First-principles data

## ScAl2B3N6 [P31m]
WC results
remark: doubtful: the cell and its end members may not have kept one structure
mixing enthalpy with respect to P3m1 AlBN2 and P3m1 ScBN2: 10.41 meV atom⁻¹